Calculated properties

1. GeSe (germanium monoselenide), ultrathin sheet, biaxial in-plane strain ε = -1.5%: DFT (LDA) calculated smallest direct gap 0.679 eV